DFT results

In3AlAs4 (space group P-43m)
functional: r2SCAN and r2SCAN+rVV10
remark: signs depend on the cell's orientation
electro-optical coefficient r41: -2.38 pm/V

wurtzite LaN (space group P63mc)
functional: r2SCAN meta-GGA
electron Fröhlich coupling constant: 0.914
polaron binding energy for electrons: 60 meV
polaron effective mass m*$_p$ (electron): 0.52 mₑ
hole polaron coupling constant (Froehlich alpha): 1.75
polaron binding energy for holes: 116 meV
polaron-renormalized hole effective mass: 2.2 mₑ